First-principles data

- orthorhombic Hf0.5Zr0.5O2 between TiN(111) electrodes with 5.6 more O per nm², O atom (bonded to 2 Ti at 2.02 Å and 2 Zr at 2.08 to 2.80 Å; 2.3 Å from the defect's centre; 1.4 Å outside the electrode's outer plane that the polarization points away from) at interstitial F (2.1 Å into the orthorhombic Hf0.5Zr0.5O2 from the electrode's outer plane that the polarization points away from) in a stack: r²SCAN ΔSCF (remark: atoms' shifts narrowly missed their lab check; one small model of the interface; the oxide has a head-to-head domain wall; the shift's zero is unsure by a few tenths of an eV) ΔEB(O 1s) relative to the mean defect-free o-Hf0.5Zr0.5O2 line at 3–5.5 Å from the metal -1.35 eV
- bare NiSi(010), in the setting Pnma, whose b is the shortest axis, O atom (bonded to H and C, and to Si of the surface) of intact adsorbed tBuOH, coverage 0.89 per nm²: PBEsol ΔSCF on r²SCAN+rVV10 geometries (remark: not checked against measurements; the thin slab distorts; the surface is metastable, as it has a lower form) core-level O 1s binding-energy shift (relative to O bonded to H and C in gaseous tBuOH, after adding the adsorbate-free surface's work function) 0.07 eV
- OH-terminated m-HfO2(-111) (terminal OH: 2.3 nm⁻², bridging OH: 2.3 nm⁻²), O atom (in COS; bonded to C, and to Hf of the surface; accepting an H bond from O) of reacted COS (turned into CHO2S (with OH from the slab, on Hf)), coverage 0.76 per nm²: HSE06 ΔSCF on r²SCAN+rVV10 geometries (remark: not checked against measurements; other products may be lower) O 1s binding energy minus that of O bonded to C in gaseous COS -2.88 eV
- amorphous HfO2 on amorphous InGa3Zn2O8, O atom (bonded to 3 Hf at 2.01 to 2.17 Å; 3.9 Å from the defect's centre; 3.0 Å into the amorphous HfO2 from the interface) at an O vacancy with added 2 F (charge 0; 0.3 Å into the amorphous HfO2 from the interface) in a stack: PBEsol ΔSCF on HSE06 geometries (remark: atoms' shifts narrowly missed their lab check; one small model of the interface) change in the same atom's O 1s binding energy on introducing the defect -0.54 eV, O 1s ΔBE, initial-state part (with defect minus without, same atom) -0.54 eV, final-state relaxation contribution to the O 1s BE shift vs. the same atom with no defect 0.00 eV
- In-Ga-O in the amorphous phase (In:Ga at. ratio 1:1), O atom (neighbours Ga at 1.86 Å (which has 4 O), Ga at 1.96 Å (4 O), In at 2.06 Å (6 O); 3.01 Å from the defect) at an O vacancy with one H 2.1 Å away (charge -1; as H on metal; the missing O was bonded to 2 In and 1 Ga; the metals nearest to the vacant site are Ga at 1.6 Å, In at 2.0 Å, In at 2.2 Å, In at 3.7 Å and Ga at 3.7 Å): HSE06 ΔSCF on r²SCAN geometries (remark: not checked against measurements; a learned potential made the glass; it may ionize in a larger cell; metals trap two of the electrons, and in HSE06 such forms are almost never as stable as charge +1; without the cell's charged background, about 0.2 eV higher per unit of positive charge) O 1s XPS binding energy shift vs. the mean over O atoms in the defect-free film -0.53 eV
- a-HfO2-coated a-InGaZnO4, O atom (bonded to 1 Zn at 1.91 Å and 2 In at 2.04 to 2.14 Å; 5.2 Å from the defect's centre; 5.3 Å into the amorphous InGaZnO4 from the interface) at a Ga vacancy with added 2 H (charge +2; spin moment 1 μB; 2.3 Å into the amorphous InGaZnO4 from the interface) in a stack: r²SCAN ΔSCF on HSE06 geometries (remark: atoms' shifts narrowly missed their lab check; one small model of the interface; the mean of any spin-split line; includes a wider rearrangement of the stack; atoms move off their sites) change in the same atom's O 1s binding energy on introducing the defect 0.02 eV
- amorphous In-Ga oxide (In:Ga = 1:5), O atom (of a hydroxyl; neighbours Ga at 1.91 Å (which has 4 O), Ga at 2.03 Å (5 O); H at 1.005 Å; 1.0 Å from the defect) at interstitial H (charge -1; as a hydroxyl; nearest metals Ga at 2.5 Å, Ga at 2.5 Å, Ga at 2.6 Å, Ga at 2.6 Å and Ga at 2.9 Å): LAK ΔSCF on r²SCAN geometries (remark: a learned potential made the glass; metals trap two of the electrons, and in HSE06 such forms are almost never as stable as charge +1; includes a lasting rearrangement of the glass; without the cell's charged background, about 0.2 eV higher per unit of positive charge) O 1s XPS binding energy shift vs. the mean over O atoms in the defect-free film 1.30 eV
- (101) face of alpha-cristobalite SiO2 carrying 4.9 hydroxyls per square nanometre as single silanols, O atom (in C4H10AlO3; bonded to 2 O) of the adsorbed product of the step O-AlEt2* + O3 → O-AlEt(CH2CH2-OOOH)* (earlier: AlEt3 monomer binds at O-H and loses Et as C2H6), coverage 0.61 per nm²: HSE06 ΔSCF on r²SCAN+rVV10 geometries (remark: not checked against measurements; the product may have lower forms; less sure, as electrons probably drifted into a level that the hole pulls down) O 1s binding energy shift referenced to O bonded to 2 O in the free O3 molecule -7.30 eV
- amorphous mixed oxide of indium, gallium and zinc in the atomic proportions 5:1:3, O atom (neighbours Zn at 2.01 Å (which has 4 O), In at 2.09 Å (5 O), Zn at 2.15 Å (5 O), In at 2.15 Å (5 O); 2.88 Å from the defect) at interstitial H (charge -1; as H on metal; nearest metals In at 1.8 Å, In at 1.9 Å, Zn at 2.8 Å, Ga at 2.9 Å and Zn at 3.2 Å): HSE06 ΔSCF on r²SCAN geometries (remark: not checked against measurements; a learned potential made the glass; usually not the lowest form at this charge; without the cell's charged background, about 0.2 eV higher per unit of positive charge) O 1s XPS binding energy shift vs. the mean over O atoms in the defect-free film -0.39 eV
- a-HfO2 on monolayer WS2, O atom (bonded to 1 O at 1.44 Å and 1 Hf at 2.02 Å with an angle of 107°; 0.0 Å from the defect's centre; 2.5 Å into the amorphous HfO2 from the interface) at an O dangling bond (backed by one Hf) (charge +1; 2.5 Å into the amorphous HfO2 from the interface) in a stack: HSE06 ΔSCF on HSE06+D3(BJ) geometries (remark: atoms' shifts narrowly missed their lab check; one small model of the interface; atoms move off their sites) O 1s core-level shift with respect to the mean binding energy in the interior of a-HfO2 without the defect 1.87 eV
- hydroxylated anatase TiO2(001) at a terminal OH coverage of 4.7 nm⁻², O atom (in C2H3O2; bonded to C; accepting 2 H bonds from O) of the adsorbed product of the step OH* + AcOH → OAc* + H2O, coverage 0.78 per nm²: r²SCAN ΔSCF on r²SCAN+rVV10 geometries (remark: not checked against measurements; the real surface's full reconstruction is left out; the product may have lower forms) O 1s binding energy minus that of O bonded to C in gaseous AcOH -0.86 eV, initial-state contribution to the O 1s core-level shift relative to O bonded to C in gas-phase AcOH 1.09 eV, O 1s core-level shift minus its initial-state part, relative to O bonded to C in gas-phase AcOH -1.95 eV
- amorphous mixed oxide of indium, gallium and zinc in the atomic proportions 1:2:1, O atom (neighbours Ga at 1.80 Å (which has 4 O), Zn at 1.96 Å (4 O), In at 2.13 Å (5 O); 3.04 Å from the defect) at interstitial H (charge -1; as H on metal; nearest metals In at 1.7 Å, Ga at 2.5 Å, Ga at 3.1 Å, Ga at 3.1 Å and In at 3.2 Å): HSE06 ΔSCF on r²SCAN geometries (remark: not checked against measurements; a learned potential made the glass; usually not the lowest form at this charge; without the cell's charged background, about 0.2 eV higher per unit of positive charge) O 1s XPS binding energy shift vs. the mean over O atoms in the defect-free film -0.37 eV